La6Sc3CoPt5 [C2/m] (far pair) was studied in DFT-r2SCAN, where its electronic DOS in a window of about ±0.4 eV centered on the Fermi energy equals 0.943 states/eV per atom and its E(pair) − E(isolated defects) equals -0.001 eV. An indium-on-germanium substitution in Cu2ZnGeS2Te2 [Fmm2, No. 42] (1 of 4 replaced) was studied in DFT-HSE06, where its electronic DOS in a window of about ±0.4 eV centered on the Fermi energy equals 0.131 states/eV per atom. TiCo6Al5 [Cmmm, No. 65] was studied in DFT-HSE06, where its electronic DOS in a window of about ±0.4 eV centered on the Fermi energy equals 0.406 states/eV per atom. ZrNi2Sb [P63/mmc, No. 194] was studied in DFT (LDA), where its electronic DOS in a window of about ±0.4 eV centered on the Fermi energy equals 0.628 states/eV per atom. Within DFT-r2SCAN, a neutral zirconium-on-yttrium antisite defect in Y2ZrZn3 [P-3m1, No. 164] (36-atom supercell) is found to have an electronic DOS in a window of about ±0.4 eV centered on the Fermi energy of 0.839 states/eV per atom. Within r²SCAN+D3(BJ), 1T-VS2 [P-3m1] is found to have an electronic DOS in a window of about ±0.4 eV centered on the Fermi energy of 0.575 states/eV per atom, a DOS spin polarization near EF of 66.52 % and a largest on-site spin moment of 1.159 μB. AgCu4 [P4/nmm, No. 129] was studied in DFT (LDA), where its electronic DOS in a window of about ±0.4 eV centered on the Fermi energy equals 0.297 states/eV per atom. TaW4 [I4/m] was studied in r²SCAN+SOC, where its electronic DOS in a window of about ±0.4 eV centered on the Fermi energy equals 0.350 states/eV per atom. Within DFT-PBEsol, a neutral zirconium vacancy (site 1 of 3) in Zr5Ag [P4/mmm, No. 123] (24-atom supercell) is found to have an electronic DOS in a window of about ±0.4 eV centered on the Fermi energy of 1.074 states/eV per atom. A neutral chromium-on-nickel antisite defect (site 2 of 3) in CrRh2Ni5 [Pbam, No. 55] (32-atom supercell) was studied in r²SCAN+rVV10, where its electronic DOS in a window of about ±0.4 eV centered on the Fermi energy equals 1.326 states/eV per atom. A manganese-on-iron substitution in MgFeIr2 [P4/mmm, No. 123] (1 of 8 replaced) was studied in DFT-PBEsol, where its electronic DOS in a window of about ±0.4 eV centered on the Fermi energy equals 0.838 states/eV per atom, its total spin magnetic moment of the cell equals 0.088 μB, its largest on-site spin moment equals 2.075 μB and its DOS spin polarization near EF equals -0.15 %. An antimony-on-germanium substitution in Fe6BGe2 [P-62m, No. 189] (1 of 6 replaced) was studied in DFT-r2SCAN, where its electronic DOS in a window of about ±0.4 eV centered on the Fermi energy equals 0.464 states/eV per atom, its DOS spin polarization near EF equals -59.45 %, its total spin magnetic moment of the cell equals 40.8 μB and its largest on-site spin moment equals 2.565 μB.